Calculated properties

K2PaTaO6 in P4mm, no. 99 by r2SCAN → Vzz at the Ta nucleus 25.3 ×10²¹ V/m², (Vxx − Vyy)/Vzz at the Ta site 0.00, magnitude of the Ta quadrupole coupling constant 1941 MHz, max. NQR freq. (Ta) 416 MHz
Mg5Au2In2 in Cmce, no. 64 by r2SCAN → Vzz at the In nucleus 6.94 ×10²¹ V/m², (Vxx − Vyy)/Vzz at the In site 0.49, magnitude of the In quadrupole coupling constant 129 MHz, max. NQR freq. (In) 21.2 MHz
Hf3Zr2Ge3 in P63/mcm, no. 193 by r2SCAN → Vzz at the Hf nucleus -17.8 ×10²¹ V/m², (Vxx − Vyy)/Vzz at the Hf site 0.15, magnitude of the Hf quadrupole coupling constant 1453 MHz, max. NQR freq. (Hf) 311 MHz, Vzz at the Zr nucleus 4.13 ×10²¹ V/m², (Vxx − Vyy)/Vzz at the Zr site 0.00
Sr2Cu2Ga in C2/c by r2SCAN → Vzz at the Sr nucleus 3.57 ×10²¹ V/m², (Vxx − Vyy)/Vzz at the Sr site 0.80, magnitude of the Sr quadrupole coupling constant 26.3 MHz, max. NQR freq. (Sr) 4.15 MHz, Vzz at the Cu nucleus 5.64 ×10²¹ V/m², (Vxx − Vyy)/Vzz at the Cu site 0.24
SrNi2Ga2 in I4/mmm, no. 139 by r2SCAN → Vzz at the Sr nucleus -4.96 ×10²¹ V/m², (Vxx − Vyy)/Vzz at the Sr site 0.00, magnitude of the Sr quadrupole coupling constant 36.6 MHz, max. NQR freq. (Sr) 6.10 MHz, Vzz at the Ni nucleus -0.93 ×10²¹ V/m², (Vxx − Vyy)/Vzz at the Ni site 0.00
Zr2Rh3Al in P63/mmc, no. 194 by r2SCAN → Vzz at the Zr nucleus 4.91 ×10²¹ V/m², (Vxx − Vyy)/Vzz at the Zr site 0.00, magnitude of the Zr quadrupole coupling constant 20.9 MHz, max. NQR freq. (Zr) 6.27 MHz, Vzz at the Rh nucleus -8.53 ×10²¹ V/m², (Vxx − Vyy)/Vzz at the Rh site 0.50
BaF4 in R-3m by r2SCAN → Vzz at the Ba nucleus -1.95 ×10²¹ V/m², (Vxx − Vyy)/Vzz at the Ba site 0.00, magnitude of the Ba quadrupole coupling constant 11.1 MHz, max. NQR freq. (Ba) 5.55 MHz
LiCrW2O8 in C2/c, no. 15 by r2SCAN+U → Vzz at the Li nucleus -0.034 ×10²¹ V/m², (Vxx − Vyy)/Vzz at the Li site 0.28, magnitude of the Li quadrupole coupling constant 0.033 MHz, max. NQR freq. (Li) 0.017 MHz, Vzz at the Cr nucleus -1.15 ×10²¹ V/m², (Vxx − Vyy)/Vzz at the Cr site 0.27
SrRh4P2 in P42/mnm, no. 136 by r2SCAN → Vzz at the P nucleus -1.34 ×10²¹ V/m², (Vxx − Vyy)/Vzz at the P site 0.17
Cs2NaCrBr6 in P-3m1, no. 164 by r2SCAN+U+rVV10 → Vzz at the Cs nucleus 4.30 ×10²¹ V/m², (Vxx − Vyy)/Vzz at the Cs site 0.00, magnitude of the Cs quadrupole coupling constant 0.357 MHz, max. NQR freq. (Cs) 0.076 MHz, Vzz at the Na nucleus -0.32 ×10²¹ V/m², (Vxx − Vyy)/Vzz at the Na site 0.00
Hf4ZnSnN2 in P-6m2, no. 187 by r2SCAN → Vzz at the Zn nucleus -11.1 ×10²¹ V/m², (Vxx − Vyy)/Vzz at the Zn site 0.00, magnitude of the Zn quadrupole coupling constant 32.8 MHz, max. NQR freq. (Zn) 9.84 MHz, Vzz at the Sn nucleus -23.8 ×10²¹ V/m², (Vxx − Vyy)/Vzz at the Sn site 0.00
In2SiO5 in Pnnm by r2SCAN → Vzz at the Si nucleus 1.62 ×10²¹ V/m², (Vxx − Vyy)/Vzz at the Si site 0.16
Ba2Sr6Au in Fm-3m by r2SCAN → Vzz at the Ba nucleus 0.00 ×10²¹ V/m², Vzz at the Au nucleus 0.00 ×10²¹ V/m²
CeAgTeS in R-3m, no. 166 by r2SCAN+rVV10 → Vzz at the Ag nucleus -0.74 ×10²¹ V/m², (Vxx − Vyy)/Vzz at the Ag site 0.00, Vzz at the Te nucleus 3.43 ×10²¹ V/m², (Vxx − Vyy)/Vzz at the Te site 0.00, Vzz at the S nucleus -0.79 ×10²¹ V/m², (Vxx − Vyy)/Vzz at the S site 0.00
CuReCl6 in C2/m, no. 12 by r2SCAN+rVV10 → Vzz at the Cu nucleus -13.4 ×10²¹ V/m², (Vxx − Vyy)/Vzz at the Cu site 0.13, magnitude of the Cu quadrupole coupling constant 71.4 MHz, max. NQR freq. (Cu) 35.8 MHz, Vzz at the Re nucleus -10.2 ×10²¹ V/m², (Vxx − Vyy)/Vzz at the Re site 0.92
Rb6SnF12 in R-3, no. 148 by r2SCAN → Vzz at the Rb nucleus -4.23 ×10²¹ V/m², (Vxx − Vyy)/Vzz at the Rb site 0.68, magnitude of the Rb quadrupole coupling constant 13.7 MHz, max. NQR freq. (Rb) 7.34 MHz, Vzz at the Sn nucleus 2.70 ×10²¹ V/m², (Vxx − Vyy)/Vzz at the Sn site 0.00
Pd3CuTe in P21/m, no. 11 by r2SCAN → Vzz at the Cu nucleus 1.98 ×10²¹ V/m², (Vxx − Vyy)/Vzz at the Cu site 0.35, magnitude of the Cu quadrupole coupling constant 10.5 MHz, max. NQR freq. (Cu) 5.38 MHz, Vzz at the Te nucleus 3.71 ×10²¹ V/m², (Vxx − Vyy)/Vzz at the Te site 0.96
TlH2F3 in C2/c, no. 15 by r2SCAN → Vzz at the Tl nucleus 6.30 ×10²¹ V/m², (Vxx − Vyy)/Vzz at the Tl site 0.15, Vzz at the H nucleus 1.72 ×10²¹ V/m², (Vxx − Vyy)/Vzz at the H site 0.05, magnitude of the H quadrupole coupling constant 0.119 MHz, max. NQR freq. (H) 0.091 MHz
Ag2ZrSn in P4/mmm by r2SCAN → Vzz at the Ag nucleus 4.09 ×10²¹ V/m², (Vxx − Vyy)/Vzz at the Ag site 0.03, Vzz at the Zr nucleus 3.35 ×10²¹ V/m², (Vxx − Vyy)/Vzz at the Zr site 0.00, magnitude of the Zr quadrupole coupling constant 14.3 MHz, max. NQR freq. (Zr) 4.28 MHz
CaPd3PtB in P6/mmm by r2SCAN → Vzz at the Pd nucleus -9.07 ×10²¹ V/m², (Vxx − Vyy)/Vzz at the Pd site 0.64, magnitude of the Pd quadrupole coupling constant 145 MHz, max. NQR freq. (Pd) 40.7 MHz, Vzz at the B nucleus -0.56 ×10²¹ V/m², (Vxx − Vyy)/Vzz at the B site 0.00
ZnInAlTe2Se2 in C2 by r2SCAN+rVV10 → Vzz at the Zn nucleus 1.09 ×10²¹ V/m², (Vxx − Vyy)/Vzz at the Zn site 0.99, magnitude of the Zn quadrupole coupling constant 3.20 MHz, max. NQR freq. (Zn) 0.849 MHz, Vzz at the In nucleus 1.91 ×10²¹ V/m², (Vxx − Vyy)/Vzz at the In site 0.57
AgIn5S8 in C2, no. 5 by r2SCAN+rVV10 → Vzz at the Ag nucleus 1.53 ×10²¹ V/m², (Vxx − Vyy)/Vzz at the Ag site 0.51
RuSe2Br6 in C2/m, no. 12 by r2SCAN+rVV10 → Vzz at the Ru nucleus -9.97 ×10²¹ V/m², (Vxx − Vyy)/Vzz at the Ru site 0.05, magnitude of the Ru quadrupole coupling constant 111 MHz, max. NQR freq. (Ru) 33.3 MHz, Vzz at the Se nucleus -65.4 ×10²¹ V/m², (Vxx − Vyy)/Vzz at the Se site 0.24
MgMnGa4Se8 in P-4 by r2SCAN+rVV10 → Vzz at the Mg nucleus 0.36 ×10²¹ V/m², (Vxx − Vyy)/Vzz at the Mg site 0.00, magnitude of the Mg quadrupole coupling constant 1.72 MHz, max. NQR freq. (Mg) 0.516 MHz, Vzz at the Mn nucleus 1.37 ×10²¹ V/m², (Vxx − Vyy)/Vzz at the Mn site 0.01